DFT results

[r2SCAN] zinc aluminum selenide (Zn3Al2Se6) (R3, rhombohedral): E(VB) − E(VB−1) = 0.06 eV
[r2SCAN+rVV10] Bi2GaSe4Cl (C2/m): E(VB) − E(VB−1) = 0.05 eV
[r2SCAN] Li7SbO6 (R3, rhombohedral): E(VB) − E(VB−1) = 0.00 eV
[r2SCAN+rVV10] thallium dysprosium gallium iodide (Tl2DyGaI6) (R3, rhombohedral): E(VB) − E(VB−1) = 0.61 eV